DFT results

## α-cristobalite SiO2(101) with 4.9 single Si-OH groups per nm², reaction O-SiMe2(NMe2)* + H → O-SiMe(NMe2)(CH2)* + H2 (hydrogen abstraction by a radical; following O-H* + SiMe2(NMe2)2 → O-SiMe2(NMe2)* + HNMe2; the grafted Si is bonded to one O of the surface), 1.63 nm² simulation cell
ωB97M-V//r²SCAN+rVV10 results
remark: not checked against measurements
activation energy from the adsorbed state: 0.49 eV
transition-state energy relative to the separated reactants: 0.50 eV
ΔE‡_rev (adsorbed products): 0.57 eV
ΔE‡_overall, largest rise from any state to a subsequent one, desorption step included: 0.50 eV

## (OH + H)/Si(100)-(2×1) (1 OH and 1 H per dimer, all OH on the same side of the row), reaction OH* + aniline → NHPh* + H2O, 1.18 nm² periodic slab model
r²SCAN+rVV10 results
remark: this method missed its lab check on barriers
activation barrier from the adsorbed state: 1.56 eV
transition-state energy relative to the separated reactants: 0.79 eV